formula, space group, case, functional, remark, computed band-gap energy [eV]
Al3In3P5Sb, "P3m1, no. 156", (10-10)-plane biaxial strain: -3%, TM, -, 0.0
ZnRu2Nb, "Fm-3m, no. 225", lattice fixed to that of WRu2Zn, HSEsol, -, 0.0
Cd3Mg2SeSTe3, "C2221, no. 20", -, GW (G₀W₀@r²SCAN), -, 2.3
WMnB, "P4/mbm, no. 127", lattice fixed to that of MoWB, GGA-PBEsol, -, 0.0
TaRe2Ga, P4/mmm, -, v2-sregTM, -, 0.0
CO2, Fm-3m, -, WC, -, 0.0
Hg5PbS2Te4, "P3m1, no. 156", -, DFT-LDA, -, 0.0
HgZn3S2Se2, R3m, +2% biaxial strain in the (0001) plane, PBEsol+D3(BJ), doubtful: the gap is so narrow that the bands may be crossed or inverted, 0.1
L12 ScIr3, Pm-3m, -, HSE06 hybrid DFT, -, 0.0
InAl5P2As4, "P3m1, no. 156", uniaxially strained by +1% along [1-100], HSE06 hybrid DFT, -, 1.4
Ag5TaMg4, "P4/mmm, no. 123", -, HSE06 hybrid DFT, -, 0.0
C2N2S2Se, "Pnma, no. 62", pressure: 1 GPa, HSE06+D3(BJ), -, 3.2
R-phase FeBiO3, -, -, HISS, "doubtful: the k-points may have missed a band edge, or a crossing of bands", 4.3
Pt2NbCd, "P4/mmm, no. 123", lattice fixed to that of MgNbPt2, TPSS, -, 0.0
Zn3STe2, "C222, no. 21", P2-type ordering, HSE06 hybrid DFT, -, 1.2
Sr6TaO8, Fm-3m, "-3% biaxial strain in the (001) plane, other dimensions held", r2SCAN meta-GGA, -, 0.0